At the HSE06@PBE level, a freestanding sheet of Hf2ZrS2Se4 (uniaxial ΔL/L0 = +0.75% along the in-plane direction orthogonal to a shortest lattice vector) shows a calculated band gap Eg of 1.68 eV.

At the LDA (VWN) level, SrPd2BiP (I4mm) shows a calculated band gap Eg of 0.00 eV.

At the DFT-PBE level, ordered In0.25Ga0.125Al0.625N (P3m1, no. 156) (+1.6% (0001) biaxial strain) shows a calculated band gap Eg of 0.99 eV.

At the PBE+D3(BJ) level, In2AlSbAs2 (I-4m2, no. 119) (-1% (001) biaxial strain) shows a calculated band gap Eg of 0.00 eV.

According to SCAN, TiNbO4 (Pmma) (-1.5% uniaxial strain along [010]) has a calculated band gap Eg of 0.00 eV.

According to B3LYP, Li2BiNbO6 (Amm2, no. 38) has a calculated band gap Eg of 2.09 eV.

According to r2SCAN+rVV10, LaYCo4P4 (C2/m) (spins ferromagnetic) has a calculated band gap Eg of 0.00 eV.

According to DFT-PBE, Sn2TeO5 (C2/c, no. 15) has a calculated band gap Eg of 1.12 eV.